First-principles data

r²SCAN gives Ba2Mg3In (R-3m) an abs(C_Q) for Mg of 1.25 MHz, a Mg NQR frequency ν_NQR (highest line) of 0.374 MHz, a V_zz at the In nucleus of 7.78 ×10²¹ V/m², an In-site field-gradient asymmetry parameter of 0.00, an abs(C_Q) for In of 145 MHz and an In NQR frequency ν_NQR (highest line) of 24.2 MHz.
r²SCAN gives MgCuSi (C2/m) a PDOS(E_F) of copper 3d orbitals per eV per atom of Cu of 0.074 and a PDOS(E_F) of silicon 3p orbitals per eV per atom of Si of 0.35.